crystal, space group, system, functional, remark, result
monoclinic InGaZnO4, P2/m, "O–Hf complex (O_{i}–Hf_{In}), Ga and Zn ordered in rows, charge +2, spin 1/2, on the In site with 6 O at a mean 2.19 Å, about Cs symmetry, nucleus: In with 6 O at 2.09 to 2.27 Å, 2.98 Å from the atom with the most spin, mean of 2 alike", DD-PBE0 on HSE06 geometries, the isotropic part lacks core polarization, "¹¹⁵In isotropic hyperfine constant -41.1 MHz; axial component of the ¹¹⁵In hyperfine tensor, (A∥ − a_iso)/2 6.92 MHz"
a-SiO2 with an OH site density of 4.1 sites/nm², -, "reaction O-H* + Hf(NEtMe)4 → O-Hf(NEtMe)3* + HNEtMe (Hf(NEtMe)4 = tetrakis(ethylmethylamido)hafnium) at a full inhibitor layer of bis(dimethylamino)dimethylsilane (bound by SiMe2(NMe2)2 + H* → SiC4H12N* + C2H7N; 2.1 per nm²), 1.45 nm² cell", ωB97M-V//r2SCAN+rVV10, "not checked against measurements; from a constrained structure, not a true saddle; one patch of a glass that a learned potential made; the slab has a lower form", "apparent barrier (transition state vs. separated reactants) -0.20 eV; E_TS − E_IS, with the adsorbed state as initial state (IS) 0.69 eV"
pristine amorphous HfO2 surface, -, "reaction Hf(hfac)* + Hhfac(g) → Hf(hfac)2* + H* (on O) at a top Hf atom (originally bonded to 5 O), 1.19 nm² cell", rev-vdW-DF2//r2SCAN+rVV10, not checked against measurements; a state may be metastable; crowded by its periodic images; one patch of a glass that a learned potential made, ΔE_uptake of the ligand -0.92 eV
clean (0001) surface of ruthenium, -, "reaction C4H10O3P* + H2O → BuPO3H2 + OH* at a full inhibitor layer of butylphosphonic acid (bound by BuPO3H2 → PC4H10O3* + ½ H2; 5.7 per nm²), 1.57 nm² cell", RPBE//r2SCAN+rVV10, r2SCAN+rVV10 missed its lab check on layers' densities and losses; a higher saddle may lie on the way; a lower path may exist, apparent barrier (transition state vs. separated reactants) 2.01 eV